RPBE//rev-vdW-DF2 run on the reaction cyclo[C(C(C)(CH3))CHCHC(CH2)CHCH]* + O* → cyclo[C(C(C)(CH3))CHCHC(CH)CHCH]* + OH* on Ru(10-11) finished: transition-state energy relative to the separately adsorbed reactants = 1.39 eV
r2SCAN+rVV10//rev-vdW-DF2 run on reaction Rh(EtCp)* + H* → Rh* + EtCpH* on Rh(211), EtCpH: 1-ethylcyclopentadiene (remark: the same calculation in rev-vdW-DF2 missed its lab check; the saddle is only one stage's, and another may be higher; DFT didn't follow the whole path; the saddle is mainly another motion than the bond's breaking; the slab's lower magnetic state isn't used) finished: transition-state energy relative to the separately adsorbed reactants = 1.19 eV
r2SCAN+rVV10//rev-vdW-DF2 run on BCl(a) + H(a) → HCl(a) + B(a) on Mo(110) (remark: the same calculation in rev-vdW-DF2 missed its lab check; probably too high; only an estimate, as no saddle converged) finished: transition-state energy relative to the separately adsorbed reactants = 2.09 eV
RPBE//rev-vdW-DF2 run on reaction TiCpCl3* + SiCl3* → TiCpCl2* + SiCl4* on Si-terminated C54-TiSi2(111) (remark: DFT didn't follow the whole path; further bonds break past the saddle) finished: transition-state energy relative to the separately adsorbed reactants = 1.38 eV
rev-vdW-DF2 run on the reaction Ni(CH2CHCH2)(Cp)* + O* → Ni(cyclo[CCHCHCHCH])(CH2CHCH2)* + OH* on Ni(111) (remark: this method missed its lab check; a lower minimum lies just before the saddle) finished: transition-state energy relative to the separately adsorbed reactants = 1.06 eV
optB88-vdW//rev-vdW-DF2 run on reaction Ir(acac)* + O* → Ir(CH3C(O)CC(CH3)O)* + OH* on Ir(111), acac: acetylacetonate (remark: the same calculation in rev-vdW-DF2 missed its lab check) finished: transition-state energy relative to the separately adsorbed reactants = 0.93 eV
r2SCAN+rVV10//rev-vdW-DF2 run on reaction HF* + O* → OH* + F* on Al-terminated θ-CuAl2(001) (remark: the same calculation in rev-vdW-DF2 missed its lab check; a lower minimum lies just before the saddle) finished: transition-state energy relative to the separately adsorbed reactants = 0.62 eV
rev-vdW-DF2 run on the reaction TaNF* + H* → TaN* + HF* on N-terminated ε-TaN(10-11) (remark: this method missed its lab check; a reactant or product has no intact minimum) finished: transition-state energy relative to the separately adsorbed reactants = 3.75 eV
optB88-vdW//rev-vdW-DF2 run on surface reaction Ti(NH2)I2(ads) + H(ads) → Ti(NH2)I(ads) + HI(ads) on N/Ti-terminated TiN(100) (remark: the same calculation in rev-vdW-DF2 missed its lab check; only an estimate, as no saddle converged; the top lies below the separated reactants or products) finished: transition-state energy relative to the separately adsorbed reactants = 1.83 eV
rev-vdW-DF2 run on surface step WF2* + H* → WF* + HF* on the (110) face of tungsten (remark: this method missed its lab check; only an estimate, as no saddle converged) finished: transition-state energy relative to the separately adsorbed reactants = 1.93 eV
RPBE//rev-vdW-DF2 run on surface reaction TiCl4(ads) + AlI2(ads) → AlClI2(ads) + TiCl3(ads) on Al-terminated Al3Ti(110) (remark: the saddle has no imaginary mode on a rigid slab; the program warned about an electronic state) finished: transition-state energy relative to the separately adsorbed reactants = 0.55 eV
optB88-vdW//rev-vdW-DF2 run on surface step CH3C(N)NCHO* + O* → CH3C(N)NCO* + OH* on the (111) face of copper (remark: the same calculation in rev-vdW-DF2 missed its lab check) finished: transition-state energy relative to the separately adsorbed reactants = 1.40 eV
RPBE//rev-vdW-DF2 run on surface step H2O* + Cl* → HCl* + OH* on γ-TiAl(110) terminated by Al (remark: a lower minimum lies just before the saddle) finished: transition-state energy relative to the separately adsorbed reactants = 0.60 eV
rev-vdW-DF2 run on reaction MoF6* + Si* → MoF5* + SiF* on Si-terminated tetragonal MoSi2(112) precovered with 16.9 Si per nm², 1.24 nm² of surface per periodic cell (remark: this method missed its lab check on clean surfaces' barriers; the layer rearranges into a lower form than its reference; the surface itself rearranges; the layer has a lower arrangement that the search missed; the path may rise further; only an estimate, as no saddle converged) finished: transition-state energy relative to the separately adsorbed reactants = 1.35 eV